First-principles data

DFT-r2SCAN predicts that a pair made of sulfur replacing oxygen and indium replacing hafnium in baddeleyite-type HfO2 (q = +1, 3-fold coordinated O site, host O–Hf bond lengths 2.04–2.14 Å) (remark: such values missed their lab check, which had only other elements) has a Hf 4f EB(defective) − EB(pristine) in the initial-state picture for an atom 2.9 Å from the defect centre of 0.37 eV, a Hf 4f EB(defective) − EB(pristine) in the initial-state picture for an atom 3.0 Å from the defect centre of 0.28 eV, a Hf 4f EB(defective) − EB(pristine) in the initial-state picture for an atom 3.2 Å from the defect centre of 0.31 eV and a Hf 4f EB(defective) − EB(pristine) in the initial-state picture for an atom 5.4 Å from the defect centre of 0.40 eV.